Calculated properties

1. CH3CH(CH3)CH3 adsorbed on Al/Ru-terminated RuAl(110): rev-vdW-DF2 carbon–carbon bond length in the adsorbate 1.52 Å, d(C–H) in the adsorbate 1.15 Å